Relaxed structures from a DFT study of As on Ga's site at the Ga core of the 30° Shockley partial in GaP (F-43m)

They can include metastable forms and reference structures, such as a clean host or a free molecule. Learned potentials proposed many of the starting structures, and made any amorphous part.

The defect in the perfect supercell (AsGa287P288, charge +2), relaxed in r2SCAN:
576
Lattice="20.0321 -18.8864 0 20.0321 18.8864 0 0 0 15.4207" pbc="T T T"
P 20.035 -16.524 0
Ga 22.262 -15.738 0
P 15.582 -13.38 -0.001
P 22.26 -13.377 0
Ga 17.808 -12.591 0
Ga 24.485 -12.594 0.001
P 11.13 -10.233 0
P 17.808 -10.232 0
P 24.485 -10.23 -0.001
Ga 13.356 -9.445 0
Ga 20.032 -9.444 0
Ga 26.707 -9.45 0.007
P 13.355 -7.085 0
P 20.033 -7.083 0
Ga 8.905 -6.299 0
Ga 15.581 -6.298 0
Ga 22.255 -6.294 0
P 8.904 -3.938 0
P 15.58 -3.937 0
P 22.253 -3.934 0
P 28.916 -3.922 0.003
P 35.626 -3.921 0.013
Ga 11.13 -3.153 0
Ga 4.459 -3.149 0
Ga 17.803 -3.149 0
Ga 24.472 -3.141 0.002
P 4.454 -0.788 0
P 11.129 -0.791 0
P 17.804 -0.787 0
P 24.478 -0.784 0
P 37.843 -0.782 0.002
Ga 0.01 0.005 0
Ga 6.68 -0.005 0
Ga 13.354 -0.008 0
Ga 20.028 -0.001 0
Ga 26.698 0.007 0.002
Ga 33.392 0.004 0.007
P 6.677 2.357 0
P 13.354 2.355 0.001
P 20.03 2.36 0
P 26.707 2.363 0
P 33.388 2.359 -0.001
Ga 8.902 3.136 0
Ga 15.58 3.138 0.001
Ga 22.255 3.148 0
Ga 28.932 3.148 0
Ga 35.616 3.149 0.001
P 8.899 5.502 0.002
P 15.583 5.504 0.002
P 22.257 5.508 0
P 28.936 5.506 0
Ga 11.126 6.263 0.003
Ga 17.811 6.286 0
Ga 24.484 6.295 0
Ga 31.162 6.295 0
P 11.12 8.639 0.013
P 17.812 8.652 0.002
P 24.484 8.655 0
Ga 20.042 9.44 0
Ga 26.712 9.441 0
P 13.355 11.804 0.001
P 20.036 11.802 0.002
P 26.71 11.801 0
Ga 22.267 12.592 0.001
P 22.262 14.951 0.001
Ga 17.835 15.752 0.003
Ga 28.923 -6.264 0.055
Ga 31.127 -3.147 0.054
Ga 18.924 -15.736 1.928
P 18.921 -13.377 1.927
P 25.595 -13.382 1.928
Ga 14.469 -12.591 1.927
Ga 21.147 -12.591 1.927
P 14.469 -10.232 1.927
P 21.147 -10.23 1.927
P 27.817 -10.237 1.931
Ga 10.017 -9.446 1.928
Ga 16.694 -9.444 1.927
Ga 23.37 -9.444 1.928
P 10.017 -7.086 1.928
P 16.695 -7.084 1.927
P 23.377 -7.083 1.923
P 30.038 -7.093 1.944
Ga 12.243 -6.299 1.928
Ga 18.918 -6.296 1.927
Ga 25.597 -6.291 1.93
P 5.566 -3.937 1.928
P 12.242 -3.938 1.928
P 18.917 -3.935 1.928
P 25.59 -3.933 1.928
P 32.28 -3.922 1.944
Ga 7.793 -3.152 1.928
Ga 14.467 -3.152 1.928
Ga 21.139 -3.146 1.928
Ga 27.802 -3.134 1.945
Ga 34.511 -3.13 1.943
P 1.115 -0.787 1.928
P 7.791 -0.79 1.928
P 14.467 -0.79 1.928
P 21.142 -0.786 1.928
P 27.818 -0.782 1.928
P 34.504 -0.78 1.931
Ga 3.344 -0.001 1.928
Ga 10.017 -0.007 1.928
Ga 16.691 -0.004 1.929
Ga 23.364 0.003 1.929
Ga 30.044 -0.003 1.93
Ga 36.735 0.008 1.931
P 3.339 2.359 1.927
P 10.015 2.356 1.928
P 16.692 2.36 1.929
P 23.368 2.362 1.928
P 30.051 2.355 1.923
P 36.728 2.364 1.928
Ga 5.565 3.142 1.928
Ga 12.241 3.135 1.928
Ga 18.918 3.145 1.928
Ga 32.275 3.149 1.928
Ga 25.592 3.15 1.928
P 12.241 5.502 1.931
P 18.919 5.508 1.929
P 25.596 5.509 1.928
P 32.275 5.506 1.927
Ga 7.786 6.284 1.931
Ga 14.462 6.291 1.922
Ga 21.146 6.293 1.928
Ga 27.823 6.294 1.927
P 14.464 8.671 1.925
P 21.146 8.655 1.929
P 27.823 8.653 1.928
Ga 10.003 9.426 1.943
Ga 16.7 9.438 1.924
Ga 23.374 9.442 1.928
P 16.678 11.801 1.925
P 23.371 11.802 1.929
Ga 18.922 12.596 1.922
Ga 25.6 12.589 1.928
P 18.924 14.953 1.931
Ga 21.156 15.741 1.928
Ga 32.228 -6.264 1.965
P 13.358 11.801 3.848
P 20.034 -16.525 3.855
Ga 22.261 -15.74 3.855
P 15.583 -13.377 3.855
P 22.258 -13.379 3.855
Ga 17.809 -12.59 3.855
Ga 24.482 -12.595 3.856
P 11.131 -10.233 3.855
P 17.808 -10.23 3.855
P 24.481 -10.233 3.855
Ga 13.356 -9.445 3.855
Ga 20.032 -9.443 3.855
Ga 26.701 -9.448 3.859
P 13.356 -7.085 3.855
P 20.035 -7.083 3.853
P 26.704 -7.085 3.857
Ga 8.904 -6.299 3.856
Ga 15.582 -6.298 3.855
Ga 22.258 -6.294 3.853
Ga 28.917 -6.288 3.872
P 8.904 -3.938 3.855
P 15.58 -3.937 3.855
P 22.254 -3.935 3.855
P 28.93 -3.932 3.858
P 35.618 -3.93 3.859
Ga 11.13 -3.153 3.855
Ga 4.457 -3.15 3.855
Ga 17.803 -3.149 3.856
Ga 24.473 -3.144 3.857
Ga 31.148 -3.133 3.872
P 4.453 -0.789 3.855
P 11.129 -0.791 3.855
P 17.804 -0.787 3.856
P 24.481 -0.785 3.855
P 31.162 -0.782 3.857
P 37.842 -0.783 3.856
Ga 0.007 0.004 3.856
Ga 6.679 -0.005 3.855
Ga 13.354 -0.007 3.855
Ga 20.028 0 3.856
Ga 26.702 0.007 3.857
Ga 33.388 0.01 3.859
P 6.677 2.357 3.855
P 13.354 2.357 3.856
P 20.03 2.361 3.856
P 26.708 2.363 3.855
P 33.389 2.364 3.855
Ga 8.902 3.138 3.856
Ga 15.577 3.147 3.853
Ga 22.255 3.148 3.856
Ga 28.934 3.146 3.853
Ga 35.616 3.152 3.856
P 8.9 5.502 3.856
P 15.576 5.515 3.853
P 22.257 5.509 3.856
P 28.937 5.505 3.853
Ga 11.123 6.282 3.858
Ga 17.805 6.293 3.854
Ga 24.483 6.295 3.856
Ga 31.162 6.295 3.855
P 11.126 8.649 3.859
P 17.803 8.658 3.855
P 24.483 8.655 3.856
Ga 13.345 9.437 3.859
Ga 20.033 9.443 3.854
Ga 26.711 9.44 3.856
P 20.023 11.804 3.853
P 26.709 11.8 3.856
Ga 15.582 12.601 3.859
Ga 22.257 12.591 3.853
P 22.26 14.951 3.856
Ga 17.816 15.747 3.858
Ga 18.923 -15.736 5.783
P 18.921 -13.377 5.783
P 25.595 -13.382 5.783
Ga 14.47 -12.589 5.783
Ga 21.145 -12.592 5.783
P 14.47 -10.231 5.783
P 21.144 -10.231 5.783
P 27.818 -10.236 5.783
Ga 10.018 -9.446 5.783
Ga 16.695 -9.444 5.783
Ga 23.367 -9.445 5.783
P 10.017 -7.086 5.783
P 16.697 -7.084 5.783
P 23.368 -7.084 5.783
P 30.046 -7.087 5.783
Ga 12.243 -6.299 5.783
Ga 18.921 -6.296 5.783
Ga 25.585 -6.292 5.783
Ga 32.261 -6.287 5.783
P 5.565 -3.938 5.783
P 12.242 -3.938 5.783
P 18.918 -3.935 5.783
P 25.591 -3.934 5.783
P 32.277 -3.932 5.783
Ga 7.793 -3.153 5.783
Ga 14.467 -3.152 5.783
Ga 21.14 -3.147 5.783
Ga 27.808 -3.138 5.783
Ga 34.502 -3.135 5.783
P 1.116 -0.787 5.783
P 7.79 -0.791 5.783
P 14.467 -0.789 5.783
P 21.143 -0.787 5.783
P 27.819 -0.783 5.783
P 34.503 -0.782 5.783
Ga 3.343 -0.001 5.783
Ga 10.016 -0.007 5.783
Ga 16.69 0.001 5.783
Ga 23.366 0.002 5.783
Ga 30.041 0.009 5.783
Ga 36.732 0.007 5.783
P 3.339 2.359 5.783
P 10.015 2.356 5.783
P 16.689 2.366 5.783
P 23.369 2.361 5.783
P 30.049 2.363 5.783
P 36.728 2.364 5.783
Ga 5.565 3.142 5.783
Ga 12.239 3.138 5.783
Ga 18.916 3.148 5.783
Ga 25.594 3.15 5.783
Ga 32.275 3.152 5.783
P 12.24 5.503 5.783
P 18.916 5.511 5.783
P 25.596 5.508 5.783
P 32.276 5.509 5.783
Ga 7.785 6.287 5.783
Ga 14.463 6.291 5.783
Ga 21.143 6.296 5.783
Ga 27.824 6.292 5.783
P 14.465 8.658 5.783
P 21.141 8.657 5.783
P 27.824 8.652 5.783
Ga 10.005 9.436 5.783
Ga 16.693 9.443 5.783
Ga 23.371 9.443 5.783
P 16.69 11.805 5.783
P 23.364 11.803 5.783
Ga 18.921 12.595 5.783
Ga 25.596 12.588 5.783
P 18.922 14.953 5.783
Ga 21.152 15.741 5.783
P 20.034 -16.525 7.71
Ga 22.261 -15.74 7.71
P 15.583 -13.377 7.71
P 22.258 -13.379 7.71
Ga 17.809 -12.59 7.71
Ga 24.482 -12.595 7.709
P 11.131 -10.233 7.71
P 17.808 -10.23 7.711
P 24.481 -10.233 7.71
Ga 13.356 -9.445 7.71
Ga 20.032 -9.443 7.711
Ga 26.701 -9.448 7.706
P 13.356 -7.085 7.71
P 20.035 -7.083 7.712
P 26.704 -7.085 7.708
Ga 8.904 -6.299 7.71
Ga 15.582 -6.298 7.71
Ga 22.258 -6.294 7.712
Ga 28.917 -6.288 7.693
P 8.904 -3.938 7.71
P 15.58 -3.937 7.71
P 22.254 -3.935 7.711
P 28.93 -3.932 7.707
P 35.618 -3.93 7.706
Ga 11.13 -3.153 7.71
Ga 4.457 -3.15 7.71
Ga 17.804 -3.148 7.71
Ga 24.473 -3.144 7.708
Ga 31.148 -3.133 7.693
P 4.453 -0.789 7.71
P 11.129 -0.791 7.71
P 17.804 -0.787 7.709
P 24.481 -0.785 7.711
P 31.162 -0.782 7.708
P 37.842 -0.783 7.709
Ga 0.007 0.004 7.71
Ga 6.679 -0.005 7.71
Ga 13.354 -0.007 7.71
Ga 20.028 0 7.709
Ga 26.702 0.007 7.708
Ga 33.388 0.01 7.706
P 6.677 2.357 7.71
P 13.354 2.357 7.71
P 20.03 2.361 7.709
P 26.708 2.363 7.711
P 33.389 2.364 7.71
Ga 8.902 3.138 7.71
Ga 15.577 3.147 7.712
Ga 22.255 3.148 7.709
Ga 28.934 3.146 7.712
Ga 35.616 3.152 7.709
P 8.9 5.502 7.709
P 15.576 5.516 7.713
P 22.256 5.509 7.709
P 28.937 5.505 7.712
Ga 11.123 6.282 7.708
Ga 17.805 6.293 7.711
Ga 24.483 6.295 7.71
Ga 31.162 6.295 7.711
P 11.126 8.649 7.706
P 17.803 8.658 7.71
P 24.483 8.655 7.709
Ga 13.345 9.437 7.706
Ga 20.033 9.443 7.711
Ga 26.711 9.44 7.709
P 13.358 11.801 7.717
P 20.023 11.804 7.713
P 26.709 11.8 7.709
Ga 15.583 12.601 7.706
Ga 22.257 12.591 7.712
P 22.26 14.951 7.71
Ga 17.816 15.747 7.708
Ga 18.924 -15.736 9.637
P 18.921 -13.377 9.638
P 25.595 -13.382 9.637
Ga 14.469 -12.591 9.638
Ga 21.147 -12.591 9.638
P 14.469 -10.232 9.638
P 21.147 -10.23 9.639
P 27.817 -10.237 9.634
Ga 10.017 -9.446 9.638
Ga 16.694 -9.444 9.638
Ga 23.37 -9.444 9.637
P 10.017 -7.086 9.637
P 16.695 -7.084 9.638
P 23.377 -7.083 9.642
P 30.038 -7.093 9.622
Ga 12.243 -6.299 9.637
Ga 18.918 -6.296 9.638
Ga 25.597 -6.291 9.636
Ga 32.229 -6.264 9.6
P 5.566 -3.937 9.637
P 12.242 -3.938 9.638
P 18.917 -3.935 9.638
P 25.59 -3.933 9.638
P 32.28 -3.922 9.622
Ga 7.793 -3.152 9.638
Ga 14.467 -3.152 9.638
Ga 21.139 -3.146 9.637
Ga 27.802 -3.134 9.62
Ga 34.511 -3.13 9.623
P 1.115 -0.787 9.637
P 7.791 -0.79 9.638
P 14.467 -0.79 9.637
P 21.142 -0.786 9.637
P 27.818 -0.782 9.638
P 34.504 -0.78 9.634
Ga 3.344 -0.001 9.638
Ga 10.017 -0.007 9.638
Ga 16.691 -0.004 9.637
Ga 23.364 0.003 9.636
Ga 30.044 -0.003 9.636
Ga 36.735 0.008 9.634
P 3.339 2.359 9.638
P 10.015 2.356 9.637
P 16.692 2.36 9.636
P 23.368 2.362 9.637
P 30.051 2.355 9.642
P 36.728 2.364 9.637
Ga 5.565 3.142 9.637
Ga 12.241 3.135 9.637
Ga 18.918 3.145 9.637
Ga 32.275 3.149 9.637
Ga 25.592 3.15 9.637
P 12.241 5.502 9.634
P 18.919 5.508 9.636
P 25.596 5.509 9.637
P 32.275 5.506 9.639
Ga 7.786 6.284 9.634
Ga 14.462 6.29 9.643
Ga 21.146 6.293 9.637
Ga 27.822 6.294 9.638
P 14.464 8.671 9.64
P 21.146 8.655 9.636
P 27.823 8.653 9.637
Ga 10.003 9.426 9.623
Ga 16.7 9.438 9.641
Ga 23.374 9.442 9.637
P 16.678 11.801 9.64
P 23.371 11.802 9.636
Ga 18.922 12.596 9.643
Ga 25.6 12.589 9.637
P 18.924 14.953 9.634
Ga 21.156 15.741 9.637
Ga 28.923 -6.264 11.511
Ga 31.127 -3.148 11.511
P 20.035 -16.524 11.565
Ga 22.262 -15.738 11.566
P 15.582 -13.38 11.566
P 22.26 -13.377 11.566
Ga 17.808 -12.591 11.565
Ga 24.485 -12.594 11.565
P 11.13 -10.233 11.566
P 17.808 -10.232 11.566
P 24.485 -10.23 11.566
Ga 13.356 -9.445 11.565
Ga 20.032 -9.444 11.566
Ga 26.707 -9.45 11.559
P 13.355 -7.085 11.565
P 20.033 -7.083 11.566
P 26.719 -7.086 11.576
Ga 8.905 -6.299 11.565
Ga 15.581 -6.298 11.565
Ga 22.255 -6.294 11.565
P 8.904 -3.938 11.565
P 15.58 -3.937 11.565
P 22.253 -3.934 11.565
P 28.916 -3.922 11.562
P 35.626 -3.921 11.552
Ga 11.13 -3.153 11.565
Ga 4.459 -3.149 11.565
Ga 17.803 -3.149 11.565
Ga 24.472 -3.141 11.563
P 4.454 -0.788 11.565
P 11.129 -0.791 11.565
P 17.804 -0.787 11.565
P 24.478 -0.784 11.565
P 31.168 -0.796 11.576
P 37.843 -0.782 11.564
Ga 0.01 0.005 11.565
Ga 6.68 -0.005 11.565
Ga 13.354 -0.008 11.565
Ga 20.028 -0.001 11.565
Ga 26.698 0.007 11.563
Ga 33.392 0.004 11.559
P 6.677 2.357 11.565
P 13.354 2.355 11.565
P 20.03 2.36 11.565
P 26.707 2.363 11.565
P 33.388 2.359 11.566
Ga 8.902 3.136 11.565
Ga 15.58 3.138 11.564
Ga 22.255 3.148 11.565
Ga 28.932 3.148 11.565
Ga 35.616 3.149 11.565
P 8.899 5.502 11.564
P 15.582 5.504 11.563
P 22.257 5.508 11.565
P 28.936 5.506 11.566
Ga 11.126 6.263 11.563
Ga 17.811 6.286 11.565
Ga 24.484 6.295 11.565
Ga 31.162 6.295 11.565
P 11.12 8.639 11.552
P 17.812 8.652 11.563
P 24.484 8.655 11.565
Ga 13.342 9.382 11.585
Ga 20.042 9.44 11.565
Ga 26.712 9.441 11.565
P 13.355 11.804 11.564
P 20.036 11.802 11.563
P 26.71 11.801 11.565
Ga 15.634 12.623 11.585
Ga 22.267 12.592 11.564
P 22.262 14.951 11.565
Ga 17.835 15.752 11.563
Ga 18.922 -15.741 13.493
P 18.919 -13.381 13.493
P 25.601 -13.373 13.493
Ga 14.469 -12.591 13.493
Ga 21.145 -12.593 13.493
P 14.469 -10.233 13.493
P 21.146 -10.232 13.493
P 27.826 -10.217 13.493
Ga 10.017 -9.446 13.493
Ga 16.694 -9.444 13.493
Ga 23.369 -9.445 13.493
P 10.017 -7.086 13.493
P 16.694 -7.084 13.493
P 23.372 -7.083 13.493
P 30.046 -7.083 13.493
Ga 12.243 -6.299 13.493
Ga 18.918 -6.296 13.493
Ga 25.588 -6.287 13.493
As 32.272 -6.295 13.493
P 5.566 -3.937 13.493
P 12.242 -3.938 13.493
P 18.917 -3.935 13.493
P 25.587 -3.931 13.493
P 32.274 -3.934 13.493
Ga 7.794 -3.152 13.493
Ga 14.467 -3.152 13.493
Ga 21.139 -3.146 13.493
Ga 27.798 -3.131 13.493
Ga 34.565 -3.147 13.493
P 1.118 -0.784 13.493
P 7.791 -0.791 13.493
P 14.467 -0.79 13.493
P 21.141 -0.786 13.493
P 27.815 -0.78 13.493
P 34.489 -0.795 13.493
Ga 3.347 0.002 13.493
Ga 10.017 -0.009 13.493
Ga 16.691 -0.004 13.493
Ga 23.363 0.003 13.493
Ga 30.037 0.004 13.493
Ga 36.733 -0.003 13.493
P 3.343 2.363 13.493
P 10.015 2.355 13.493
P 16.692 2.359 13.493
P 23.368 2.362 13.493
P 30.049 2.358 13.493
P 36.723 2.355 13.493
Ga 5.57 3.147 13.493
Ga 12.241 3.131 13.493
Ga 18.918 3.143 13.493
Ga 32.274 3.149 13.493
Ga 25.592 3.15 13.493
P 12.241 5.498 13.493
P 18.92 5.506 13.493
P 25.596 5.509 13.493
P 32.275 5.506 13.493
Ga 7.796 6.29 13.493
Ga 14.47 6.264 13.493
Ga 21.148 6.293 13.493
Ga 27.822 6.294 13.493
P 14.482 8.64 13.493
P 21.148 8.654 13.493
P 27.823 8.653 13.493
Ga 10.037 9.381 13.493
Ga 16.714 9.428 13.493
Ga 23.376 9.442 13.493
P 16.714 11.795 13.493
P 23.372 11.802 13.493
Ga 18.949 12.598 13.493
Ga 25.601 12.589 13.493
P 18.928 14.955 13.493
Ga 21.161 15.744 13.493
P 26.719 -7.086 15.41
P 31.167 -0.796 15.41
Ga 13.342 9.382 15.401
Ga 15.634 12.623 15.4
